Simulation summary

gaseous HfCl4(NMe3), name: tetrachloro(trimethylamine)hafnium
functional: ωB97X-D3(BJ)
minimum center–ligand bond length r(Hf–Cl): 2.346 Å
longest centre–ligand distance r_max(Hf–Cl): 2.356 Å
Hf–N distance: 2.451 Å
smallest ∠(Cl–Hf–Cl): 95 deg
maximum Cl-Hf-Cl angle: 119 deg
min ∠Cl-Hf-N: 84 deg